formula, space group, system, functional, substitution energy E_sub [eV]
FeNi₂S₄, I4₁/amd, "Ge substitutional on Ni, 1 of 8 replaced", PET-OMat-S (machine-learned potential), 0.48
W₂MoS₄Se₂, P6̄m2, "Bi substitutional on Mo, 1 of 4 replaced", MACE-MPA-0+D3(BJ) (machine-learned potential), 5.20
AuTlS₂, P4/mbm, "Ga substitutional on Tl, 1 of 8 replaced", PET-OMat-S (machine-learned potential), 0.70
TlInBr₃, R3, "Pb substitutional on In (site 2 of 2), 1 of 6 replaced", MACE-MPA-0 (machine-learned potential), -0.10